Compound & Case & Functional & Remark & Differential reaction energy per molecule from 2.29 to 4.58 molecules/nm² (negative = favorable) [eV] \\
\hline
pristine (-111) facet of monoclinic-phase HfO2 & ordered monolayer of the carboxylic acid C12H24O2 (R-COOH → RCOO* + H*, R = undecyl, H* on a surface anion) & r²SCAN+rVV10 on rev-vdW-DF2 geometries & not checked against measurements; a small difference, which magnifies errors & -2.6 \\